r2SCAN on HSE06 geometries run on monoclinic hafnia, (Zr_Hf–N_O) defect complex, charge 0, spin 1/2, on the O site with 3 Hf at a mean 2.08 Å, about C1 symmetry, nucleus: Zr with 6 O at 2.04 to 2.25 Å and 1 N at 2.19 Å, part of the defect, 2.19 Å from the atom with the most spin (remark: this charge is never the stable one; the isotropic part lacks core polarization; in a test radical the isotropic part was over 25% off the all-electron value) finished: axial ⁹¹Zr hyperfine coupling b (A∥ = a + 2b) = 0.59 MHz
r2SCAN run on ZrO2 in P42/nmc, tetragonal structure, in tension along [110], other stresses relaxed (remark: past the first instability in r2SCAN) finished: transverse strain (along [001], at 20% tensile strain) = 2.3 %, transverse strain (along [001], at 22.5% tensile strain) = 3.1 %, transverse strain (along [001], at 25% tensile strain) = 4.1 %, transverse strain (along [001], at 27.5% tensile strain) = 5.2 %, transverse strain (along [001], at 30% tensile strain) = 6.4 %, transverse strain (along [001], at 32.5% tensile strain) = 7.6 %